At the PBEsol ΔSCF on r²SCAN+rVV10 geometries level, a surface Ir atom (bonded to 9 Ir, and to In of the adsorbate; level with the adsorbate-free surface's top heavy atom; one of 3 alike) beside the adsorbed product of the step InMe3 → InMe2* + Me* on bare Ir(111) surface (adsorbate coverage of 0.98 per nm²) (remark: its lab check passed, but had no case like this; the product may have lower forms) shows a core-level Ir 4f7/2 binding energy (from the Fermi level, calibrated to one measured line) of 60.35 eV and a core-level Ir 4f7/2 binding-energy shift (relative to the substrate's own line) of -0.46 eV.